Calculated properties

Compound, Theory, Formation energy [eV per atom]
3R-Nb₂CS₂, r²SCAN+rVV10, -1.02